First-principles data

FeGe3SeSTe2 [Pm] by PET-OMat-S (machine-learned potential) (remark: not the ground state) → softest optical mode frequency at q = 0 (negative if unstable) 15.14 cm⁻¹